First-principles data

Task: estimate the HSE06 on r2SCAN geometries result for an In atom (bonded to 6 O; 3.65 Å from the defect) at interstitial H (charge +1; as a hydroxyl; nearest metals Ga at 2.4 Å, Ga at 2.4 Å, Ga at 3.0 Å, Ga at 3.1 Å and In at 3.4 Å) in indium gallium oxide (amorphous, 1 In per 2 Ga) (remark: such values missed their lab check, which had only other elements; a learned potential made the glass; the sign means little, as η is near 1).
Answer: C_Q(¹¹⁵In) 238 MHz

Q: What does HSE06 on r2SCAN geometries give for an In atom (bonded to 6 O; 3.48 Å from the defect) at an O vacancy (charge +2; the missing O was bonded to 2 In and 2 Zn; nearest metals Zn at 2.4 Å, In at 2.6 Å, Zn at 2.6 Å, In at 2.7 Å and In at 3.3 Å) in amorphous oxide with a metal composition of In:Ga:Zn = 5:1:3 (remark: such values missed their lab check, which had only other elements; a learned potential made the glass; includes a lasting rearrangement of the glass)?
A: The C_Q(¹¹⁵In) is -193 MHz.

Task: estimate the HSE06 on r2SCAN geometries result for an In atom (bonded to 5 O; 2.99 Å from the defect) at an O vacancy (charge 0; the missing O was bonded to 2 In and 1 Zn; nearest metals In at 1.7 Å, In at 2.2 Å, Zn at 2.4 Å, In at 3.0 Å and In at 3.1 Å) in amorphous oxide with a metal composition of In:Ga:Zn = 2:1:3 (remark: such values missed their lab check, which had only other elements; a learned potential made the glass).
Answer: C_Q(¹¹⁵In) 301 MHz

Task: estimate the LAK on r2SCAN geometries result for an In atom (bonded to 6 O; 3.56 Å from the defect) at interstitial H (charge -1; as H on metal; nearest metals In at 1.8 Å, In at 2.3 Å, Ga at 2.4 Å, Ga at 2.6 Å and Ga at 2.9 Å) in amorphous In-Ga oxide (In:Ga = 3:1) (remark: such values missed their lab check, which had only other elements; a learned potential made the glass; it may ionize in a larger cell; usually not the lowest form at this charge).
Answer: C_Q(¹¹⁵In) 155 MHz

Task: estimate the HSE06 on r2SCAN geometries result for an In atom (with a share of the trapped electrons; neighbours O at 2.11, 2.12 and 2.23 Å; H at 1.80 Å; nearest metal In at 2.99 Å; 1.53 Å from the defect) at an O vacancy holding one H (charge -1; as H on metal; the missing O was bonded to 4 In; nearest metals In at 1.5 Å, In at 2.1 Å, In at 2.2 Å, In at 2.5 Å and Zn at 3.7 Å) in amorphous oxide with a metal composition of In:Ga:Zn = 5:1:6 (remark: such values missed their lab check, which had only other elements; a learned potential made the glass; it may ionize in a larger cell; metals trap two of the electrons, and in HSE06 such forms are almost never as stable as charge +1).
Answer: C_Q(¹¹⁵In) -147 MHz and EFG asymmetry parameter η 0.82

Task: estimate the r²SCAN result for an In atom (bonded to 5 O and 1 H; to 5 O without the defect; 2.08 Å from the defect) at interstitial H (charge -1; as H on metal; nearest metals In at 1.8 Å, In at 2.1 Å, In at 2.4 Å, Zn at 3.0 Å and Zn at 3.1 Å) in indium zinc oxide (amorphous, 2 In per 1 Zn) (remark: such values missed their lab check, which had only other elements; a learned potential made the glass; usually not the lowest form at this charge).
Answer: C_Q(¹¹⁵In) 371 MHz and EFG asymmetry parameter η 0.53

Task: estimate the LAK on r2SCAN geometries result for an In atom (bonded to 6 O; 3.85 Å from the defect) at interstitial H (charge +1; as a hydroxyl; nearest metals Ga at 2.4 Å, In at 2.6 Å, In at 2.7 Å, Zn at 2.8 Å and In at 3.0 Å) in amorphous oxide with a metal composition of In:Ga:Zn = 3:1:1 (remark: such values missed their lab check, which had only other elements; a learned potential made the glass).
Answer: C_Q(¹¹⁵In) 265 MHz

Q: What does r²SCAN give for an In atom (bonded to 5 O; to 4 O without the defect; 3.89 Å from the defect) at an O vacancy (charge +2; the missing O was bonded to 2 In, 1 Ga and 1 Zn; nearest metals Ga at 1.6 Å, Zn at 2.1 Å, In at 2.6 Å, In at 2.8 Å and Zn at 3.4 Å) in amorphous oxide with a metal composition of In:Ga:Zn = 2:1:2 (remark: such values missed their lab check, which had only other elements; a learned potential made the glass)?
A: The C_Q(¹¹⁵In) is -361 MHz and the EFG asymmetry parameter η is 0.83.

Q: What does HSE06 on r2SCAN geometries give for an In atom (with a share of the trapped electrons; neighbours O at 2.10, 2.14, 2.25, 2.34 and 2.59 Å; nearest metal Ga at 2.91 Å; 1.86 Å from the defect) at an O vacancy with one H 2.6 Å away (charge -1; as H on metal; the missing O was bonded to 1 In and 2 Ga; the metals nearest to the vacant site are Ga at 1.4 Å, In at 1.9 Å, Ga at 2.1 Å, Zn at 3.1 Å and Ga at 3.4 Å) in amorphous oxide with a metal composition of In:Ga:Zn = 1:4:1 (remark: such values missed their lab check, which had only other elements; a learned potential made the glass; metals trap two of the electrons, and in HSE06 such forms are almost never as stable as charge +1)?
A: The C_Q(¹¹⁵In) is -195 MHz and the EFG asymmetry parameter η is 0.50.

Q: What does r²SCAN give for an In atom (bonded to 6 O at 2.10 to 2.62 Å) in indium gallium oxide (amorphous, 1 In per 5 Ga) (sample 5, generated by quenching, no defect introduced) (remark: such values missed their lab check, which had only other elements; a learned potential made the glass)?
A: The C_Q(¹¹⁵In) is 224 MHz and the EFG asymmetry parameter η is 0.85.

Q: What does LAK on r2SCAN geometries give for an In atom (bonded to 6 O; 3.50 Å from the defect) at an O vacancy (charge 0; the missing O was bonded to 3 In; nearest metals In at 1.8 Å, In at 2.0 Å, In at 2.6 Å, In at 3.5 Å and In at 3.8 Å) in amorphous In2O3 (remark: such values missed their lab check, which had only other elements; a learned potential made the glass; the structure isn't a minimum in HSE06)?
A: The C_Q(¹¹⁵In) is -189 MHz.

Task: estimate the r²SCAN result for an In atom (bonded to 5 O at 2.08 to 2.30 Å) in amorphous oxide with a metal composition of In:Ga:Zn = 4:1:1 (sample 6, generated by quenching, no defect introduced) (remark: such values missed their lab check, which had only other elements; a learned potential made the glass).
Answer: C_Q(¹¹⁵In) 215 MHz and EFG asymmetry parameter η 0.56

Task: estimate the r²SCAN result for an In atom (bonded to 5 O at 2.02 to 2.59 Å) in amorphous oxide with a metal composition of In:Ga:Zn = 1:3:2 (sample 6, generated by quenching, no defect introduced) (remark: such values missed their lab check, which had only other elements; a learned potential made the glass).
Answer: C_Q(¹¹⁵In) -237 MHz and EFG asymmetry parameter η 0.42

Task: estimate the HSE06 on r2SCAN geometries result for an In atom (bonded to 5 O at 2.07 to 2.29 Å) in indium zinc oxide (amorphous, 5 In per 1 Zn) (sample 4, generated by quenching, no defect introduced) (remark: such values missed their lab check, which had only other elements; a learned potential made the glass; the sign means little, as η is near 1).
Answer: C_Q(¹¹⁵In) -144 MHz

Q: What does r²SCAN give for an In atom (neighbours O at 2.08, 2.14, 2.17, 2.17, 2.24 and 2.29 Å; nearest metal Ga at 3.23 Å; 2.13 Å from the defect) at an O vacancy (charge +2; the missing O was bonded to 3 In; nearest metals In at 1.8 Å, In at 2.1 Å, In at 2.5 Å, In at 3.3 Å and Ga at 3.3 Å) in indium gallium oxide (amorphous, 2 In per 1 Ga) (remark: such values missed their lab check, which had only other elements; a learned potential made the glass; includes a lasting rearrangement of the glass)?
A: The C_Q(¹¹⁵In) is -177 MHz and the EFG asymmetry parameter η is 0.27.

Task: estimate the r²SCAN result for an In atom (bonded to 5 O; 2.55 Å from the defect) at an O vacancy holding one H (charge -1; as H on metal; the missing O was bonded to 3 In and 1 Ga; nearest metals In at 1.6 Å, Ga at 1.7 Å, In at 2.4 Å, In at 2.4 Å and Ga at 3.6 Å) in amorphous In-Ga oxide (In:Ga = 1:1) (remark: such values missed their lab check, which had only other elements; a learned potential made the glass; metals trap two of the electrons, and in HSE06 such forms are almost never as stable as charge +1).
Answer: C_Q(¹¹⁵In) -189 MHz and EFG asymmetry parameter η 0.46